First-principles data

crystal & system & theory & remark & O 1s BE shift (initial state only) vs. mean O BE of the defect-free film [eV] \\
\hline
amorphous InGaZnO₄ quenched at 3 K/ps & O atom (neighbours Ga at 1.85 Å (which has 4 O), Ga at 1.88 Å (4 O), Ga at 1.89 Å (4 O)), melt-quench model no. 5, without defects & r2SCAN meta-GGA & not checked against measurements; a learned potential made the glass & 0.33 \\